the AlGaPAs(010) surface (Pmc2₁, #26) (film 13.6 angstroms in thickness) was studied in DFT (PBEsol), where its mean NN distance equals 2.376 Å, its height difference between the highest and lowest nuclei in the film equals 11.81 Å and its shortest interatomic distance equals 2.350 Å.
Within DFT (PBEsol), the In₂AlSb₂As(100) surface (Imm2, #44) (film 8.8 angstroms in thickness) is found to have a mean NN distance of 2.587 Å, a height difference between the highest and lowest nuclei in the film of 7.370 Å and a shortest interatomic distance of 2.449 Å.
The (110) surface of Li2AuGa (F-43m) (4.4 Å film) was studied in DFT (r2SCAN), where its mean NN distance equals 2.556 Å, its height difference between the highest and lowest nuclei in the film equals 2.994 Å and its shortest interatomic distance equals 2.497 Å.
The (110) surface of TiMoFe2 (P4/mmm) (8.3 Å film) was studied in DFT (PBE), where its mean NN distance equals 2.505 Å, its height difference between the highest and lowest nuclei in the film equals 6.507 Å and its shortest interatomic distance equals 2.476 Å.